PBEsol gives an isolated Mo adatom on a pseudomorphic Pd monolayer on Cu(111) (remark: not checked against measurements; a lower site may have been missed; the adatom is metastable, as it's lower once it enters or rearranges the surface; it may sink or react before it hops; the adatom is partly embedded, or the surface buckles under it; functionals disagree on its spin; the added element's arrangement is assumed) a hopping barrier along the easiest diffusion direction of 0.175 eV and an adatom–surface atom exchange barrier, E_ex of 0.522 eV.

RPBE predicts that a single Mo adatom on one layer of pseudomorphic Ru on Mo(110) (remark: not checked against measurements; the added element's arrangement is assumed) has a hopping barrier along the easiest diffusion direction of 0.622 eV and an adatom–surface atom exchange barrier, E_ex of 0.621 eV.

RPBE predicts that Mo/Ir(2 ML)/Ru(0001) (single adatom, pseudomorphic film) (remark: not checked against measurements; the added element's arrangement is assumed) has a hopping barrier along the easiest diffusion direction of 0.605 eV.